Simulation summary

An In atom (neighbours O at 2.09, 2.10, 2.11, 2.11 and 2.18 Å; nearest metal In at 3.05 Å; 2.42 Å from the defect) at an O vacancy (charge +2; the missing O was bonded to 2 In, 1 Ga and 1 Zn; nearest metals Ga at 2.2 Å, Zn at 2.4 Å, In at 2.4 Å, In at 3.0 Å and Zn at 3.4 Å) in glassy InGaZnO4 was studied in HSE06 ΔSCF on r2SCAN geometries (remark: not checked against measurements; a learned potential made the glass; without the cell's charged background, about 0.2 eV higher per unit of positive charge), where its core-electron binding energy shift ΔCEBE of In 3d from the In mean in the defect-free film equals 0.13 eV.